Calculated properties

Q: What does r2SCAN meta-GGA give for Zn at the symmetric [1-100] tilt grain boundary with (11-21) boundary plane in hcp Ru (solute replacing Ru at the GB plane, 0.84 nm² of boundary per solute atom) (remark: this method missed its lab check)?
A: The E_seg relative to a substitutional site in bulk Ru (negative if bound) is -0.54 eV.